First-principles data

crystal	symmetry	case	theory	remark	result
Cu3Au-type PtCu3	-	Fe_{Pt}, 1 out of 8	HSE12s	-	density of states N(E) averaged over approximately EF ± 0.4 eV 0.216 states/eV per atom; spin polarization near EF -15.66 %; total spin moment per cell 3.703 Bohr magnetons; maximum atom-resolved spin moment 3.556 Bohr magnetons
Sc6GeS5	C2/m	B_{S} (site 3 of 3), 1 out of 20	HSE	-	density of states N(E) averaged over approximately EF ± 0.4 eV 0.312 states/eV per atom
Cr23C6	Fm-3m	Mn substituting for Cr (3-fold site), 1 in 23	HSE	-	density of states N(E) averaged over approximately EF ± 0.4 eV 0.509 states/eV per atom
Au6AgSn8	R-3	In substituting for Sn (6-fold site), 1 in 16	WC	-	density of states N(E) averaged over approximately EF ± 0.4 eV 0.395 states/eV per atom
V8CdIr7	C2/m	dopants far apart	GGA-PBEsol	-	density of states N(E) averaged over approximately EF ± 0.4 eV 0.931 states/eV per atom
Zr2Ta2WC5	C2/m	-	GGA-PBEsol	-	density of states N(E) averaged over approximately EF ± 0.4 eV 0.282 states/eV per atom
L12 Pt3In	Pm-3m	Ag_{Pt}, 1 out of 24	r²SCAN	-	density of states N(E) averaged over approximately EF ± 0.4 eV 0.640 states/eV per atom
Y6NiSn2	P-62m	Pb substituting for Sn, 1 in 6	r2SCAN+SOC	-	density of states N(E) averaged over approximately EF ± 0.4 eV 1.230 states/eV per atom
AmCl3	P63/m	-	GGA-PBEsol	doubtful	density of states N(E) averaged over approximately EF ± 0.4 eV 1.626 states/eV per atom; spin polarization near EF 100 %
Sr3Mn2NiO9	P-3m1	-	r²SCAN	doubtful	density of states N(E) averaged over approximately EF ± 0.4 eV 0.547 states/eV per atom
Y2Au4ZnGa3	C222	-	r2SCAN+rVV10	-	density of states N(E) averaged over approximately EF ± 0.4 eV 0.430 states/eV per atom
TiAl2	Cmmm	Ru substituting for Al (site 1 of 3), 1 in 24	GGA-PBEsol	-	density of states N(E) averaged over approximately EF ± 0.4 eV 0.557 states/eV per atom
Ti5Cr3N8	P4mm	-	v2-sregTM	-	density of states N(E) averaged over approximately EF ± 0.4 eV 0.357 states/eV per atom; spin polarization near EF -11.24 %; maximum atom-resolved spin moment 2.430 Bohr magnetons
CrPd9Ag2	P4/mmm	Cd substituting for Pd (site 1 of 4), 1 in 18	HSE	not the ground state	density of states N(E) averaged over approximately EF ± 0.4 eV 0.483 states/eV per atom; spin polarization near EF 34.60 %; maximum atom-resolved spin moment 3.707 Bohr magnetons
La2Zn3Al6	P31m	Lu_{La}, 1 out of 6	r²SCAN	-	density of states N(E) averaged over approximately EF ± 0.4 eV 0.261 states/eV per atom
CaRu2Zn2B	P4/mmm	v_{Ru}^{×}, 24-atom host supercell	SCAN+rVV10	-	density of states N(E) averaged over approximately EF ± 0.4 eV 0.577 states/eV per atom
Zr5Si2As	Fmmm	W_{Zr} (4-fold site), 1 out of 20	HISS	-	density of states N(E) averaged over approximately EF ± 0.4 eV 0.549 states/eV per atom
NbO-type molybdenum mononitride	-	C_{N}, 1 out of 12	GGA-PBEsol	-	density of states N(E) averaged over approximately EF ± 0.4 eV 0.380 states/eV per atom
AuSnSb	P3m1	neutral Sb interstitial, 27-atom cell	AM05	-	density of states N(E) averaged over approximately EF ± 0.4 eV 0.469 states/eV per atom
RuB2	Pmmn	Nb substituting for Ru, 1 in 8	DFT-LDA	-	density of states N(E) averaged over approximately EF ± 0.4 eV 0.216 states/eV per atom
Zr4PtGa3	Pmm2	-	BEEF-vdW	-	density of states N(E) averaged over approximately EF ± 0.4 eV 0.762 states/eV per atom
Ir3Rh2Cu2	Imm2	-	GGA-PBEsol	-	density of states N(E) averaged over approximately EF ± 0.4 eV 1.073 states/eV per atom
Ca2Ir4ZnGa3	P-4m2	v_{Ir}^{×} (site 2 of 3), 40-atom host supercell	HSE	-	density of states N(E) averaged over approximately EF ± 0.4 eV 0.290 states/eV per atom
PdNb2S6	C2/m	Cl substituting for S (site 1 of 3), 16.7% Cl	rVV10	-	density of states N(E) averaged over approximately EF ± 0.4 eV 0.358 states/eV per atom